Calculated properties

## hexagonal TiV8Zn3Ga2C4 [P-6m2], partner: Cu(111)
r²SCAN+rVV10 results
DFT (r2SCAN+rVV10) work of adhesion to the copper (111) surface: 4.18 J m-2
r2SCAN+rVV10 wetting ratio with Cu(111): 1.12

## tetragonal Cu2ZnGeS4(110) on tetragonal HgCdTe2(112) [zincblende (110)]
r²SCAN+rVV10 with HSE06 band edges results
valence-band offset (Cu2ZnGeS4 minus HgCdTe2): -0.312 eV
conduction-band offset (Cu2ZnGeS4 minus HgCdTe2): 0.917 eV

## I4/mmm Ba2ZrS4(001) on P-421m BaS3(001)
r²SCAN+rVV10 with HSE06 band edges results
valence-band offset (Ba2ZrS4 minus BaS3): 1.81 eV
conduction-band offset (Ba2ZrS4 minus BaS3): 0.717 eV

## tetragonal Sr2TiO4(001) with a cubic KMgF3(100) overlayer, lattice match 2
r²SCAN+rVV10 results
interfacial work of separation: 0.687 J m-2
closest atomic contact across the interface: 2.06 angstrom
interface dipole potential: 0.914 eV

## hexagonal Zr2Ta3Si (zirconium tantalum silicide) [P63/mmc]
r2SCAN results
net magnetic moment μ: 0.00 μB/atom

## fluorite CaF2(110) on tetragonal Ga2AsP(100) [zincblende (110)]
r²SCAN+rVV10 with HSE06 band edges results
valence-band offset (CaF2 minus Ga2AsP): -5.49 eV
conduction-band offset (CaF2 minus Ga2AsP): 2.24 eV

## cubic PbTe(110) with a γ-AgI(110) overlayer, lattice match 2
r²SCAN+rVV10 results
interfacial work of separation: 0.562 J m-2
closest atomic contact across the interface: 2.74 angstrom
interface dipole potential: 0.650 eV

## orthorhombic LaGaO3(001) on rhombohedral LaAlO3(10-14)
r²SCAN+rVV10 with HSE06 band edges results
valence-band offset (LaGaO3 minus LaAlO3): -0.0426 eV
conduction-band offset (LaGaO3 minus LaAlO3): 0.218 eV